1. bare cubic TaN(100), distorted, Cl atom (in Cl4MoO; bonded to Mo) of reacted MoOCl4 (split into Cl4Mo (on N and Ta) and O (on Ta)), coverage 0.65 per nm²: r2SCAN+rVV10 (remark: the thin slab distorts; the surface is metastable, as it has a lower form; other products may be lower) Cl–Mo bond length 2.38 Å, z coordinate relative to the highest non-hydrogen atom of the slab without adsorbate 3.9 Å